DFT results

Crystal  System  Theory  Remark  Result
nitrogen-on-oxygen substitutional defect in amorphous indium-gallium-zinc oxide (In:Ga:Zn molar ratio of 1:1:4)  O site, first coordination shell in the undefected structure: 2 Zn (1.90, 1.91 Å) + 1 In (2.07 Å)  HSE06 (relaxed in HSE06)  a learned potential made the glass; not checked against measurements, and a related check on crystals missed; one site in one model; may include the glass's own relaxation  trap depth E$_{c}$ − E$_{t}$ (0/-) 0.75 eV; trap level E$_{t}$ − E$_{v}$ (0/-) 1.70 eV
gas-phase reaction CHCOH → CHCO + H  -  r²SCAN-D4//PBE0-D3(BJ)  -  ΔH$_{r}$(T = 298 K) 257.6 kJ/mol
the gas-phase dissociative ionization e⁻ + CH2(SiH3)2 → SiH3CH2SiH2⁺ (rearranged) + H + 2 e⁻  parent molecule: 1,3-disilapropane  B2GP-PLYP-D3(BJ)//ωB97X-D3(BJ)  not checked against measurements  thermochemical threshold at 0 K 10.42 eV
Cl_Si in NiSi(111) (Ni/Si-terminated, site depth 2.5 Å)  shortest axis b, longest axis c  BEEF-vdW on rescaled rev-vdW-DF2 geometries  the same calculation in rev-vdW-DF2 missed its lab check on pure metals  incorporation energy of Cl in place of Si (Cl supplied by gaseous HCl minus ½ H$_{2}$, displaced atom going to crystalline Si) 3.20 eV; ΔE$_{seg}$ (this site minus the equivalent site at 4.9 Å depth) 0.06 eV
gaseous SiH2(OSiMe3)⁻  singlet, anion of: dihydrido(trimethylsiloxo)silicon  ωB97X-D3(BJ)  -  central atom–ligand distance d(Si–H) 1.553 angstrom; central atom–ligand distance d(Si–O) 1.762 angstrom; H-Si-H angle (at the central atom) 92 degrees; H-Si-O angle (at the central atom) 98 degrees
dissociation of adsorbed CH$_{3}$NHC into adsorbed CH$_{3}$NC and H on Ir(111)  -  rev-vdW-DF2  -  N–H distance in the transition state, breaking bond 1.44 angstrom; abs(ν$_{imag}$) at the TS, rigid slab 1444 cm^-1; Bader charge on the adsorbate in the transition state (net) -0.22 e; ZPE difference between transition state and initial state -0.19 eV
4H-SiC(0001) with 1 ML of OH (one atop each surface Si)  reaction O-H* + HfCl4 → O-HfCl3* + HCl, 0.98 nm² supercell  rev-vdW-DF2//r²SCAN+rVV10  r2SCAN+rVV10 missed its lab check on barriers; an unconfirmed saddle; on the hexagonally stacked one of this polytype's two terraces  reaction barrier from the adsorbed state 0.25 eV; transition-state energy referenced to the reactants at infinite separation -0.58 eV
gas-phase dissociative electron attachment e⁻ + CuH(hfac) → CuH⁻ + hfac  hfac: hexafluoroacetylacetonato  PBE0-D3(BJ)//ωB97X-D3(BJ)  not checked against measurements  thermochemical threshold at 0 K 2.38 eV
bare amorphous Al2O3  surface Al atom (bonded to 4 O, and to Cl of the adsorbate; 1.0 Å below the adsorbate-free surface's top heavy atom) beside reacted SiCl4 (split into Cl2Si (on O) and 2 × Cl (on Al)), coverage 0.90 per nm²  PBEsol ΔSCF on r²SCAN+rVV10 geometries  its lab check passed, but had no case like this; one small patch, and a learned potential made the glass; other products may be lower  Al 2p3/2 core-level shift with respect to the substrate line 0.70 eV
gas-phase reaction SiF(NMe2)3 → Si(NMe2)3 + F  -  a collision-limit estimate on CCSD(T)//PBE0-D3(BJ)  not checked against measurements  common logarithm of an upper bound on the high-pressure-limit rate constant in s⁻¹ at 200 °C -57.3; common logarithm of an upper bound on the high-pressure-limit rate constant in s⁻¹ at 300 °C -44.2; common logarithm of an upper bound on the high-pressure-limit rate constant in s⁻¹ at 400 °C -35.0
dangling bond on a silicon atom with two Si and one O nearest neighbors, in the vicinity of the interface of the Si(001)/SiO$_{2}$/ZrO$_{2}$ stack  0.5 Å into the Si from interface 4, the lower (001) face of Si against SiO2, Fermi level at the VBM of Si, against H2 molecules  HISS  one site in one model; not checked against measurements  defect formation energy with the hydrogen-passivated site as the starting structure, charge +1 1.07 eV; defect formation energy with the hydrogen-passivated site as the starting structure, charge 0 1.44 eV; defect formation energy with the hydrogen-passivated site as the starting structure, charge -1 2.89 eV
a-InGaO (In:Ga = 3:1)  In atom (with a share of the trapped electrons; neighbours O at 2.13, 2.21, 2.29 and 2.49 Å; nearest metal In at 2.88 Å; 2.21 Å from the defect) at an O vacancy (charge 0; the missing O was bonded to 3 In and 1 Ga; nearest metals In at 1.9 Å, In at 2.2 Å, In at 2.5 Å, Ga at 3.1 Å and Ga at 3.5 Å)  HSE06 on r²SCAN geometries  such values missed their lab check, which had only other elements; a learned potential made the glass; it may ionize in a larger cell; includes a lasting rearrangement of the glass  quadrupole coupling constant C_Q of ¹¹⁵In -282 MHz; quadrupolar asymmetry parameter η$_{Q}$ 0.07